MnCo3PbGa3 [R3] (+2% biaxial strain in the (0001) plane, other dimensions held) was studied in PW91 (remark: doubtful), where its DOS within ~0.2 eV of E_F equals 0.460 states/eV per atom and its spin polarization near the Fermi level equals -16.98 %.

BaTl2 [P6/mmm] was studied in SCAN, where its DOS within ~0.2 eV of E_F equals 0.739 states/eV per atom and its mean carrier speed at the Fermi energy equals 5.831 10⁵ m/s.

Within DFT (r2SCAN), GeMoSi5W2 [Cm] (+3% (100) biaxial strain, out-of-plane dimension fixed) is found to have a DOS within ~0.2 eV of E_F of 0.094 states/eV per atom, a ΔE vs. the undeformed cell of 40.78 meV/atom and an average of the two in-plane principal stresses (tension taken as positive) of 14.84 GPa.

rutile O2V was studied in DFT (LDA), where its DOS within ~0.2 eV of E_F equals 0.618 states/eV per atom, its spin polarization near the Fermi level equals 64.61 % and its maximum spin magnetic moment on a single atom equals 0.759 μ_B.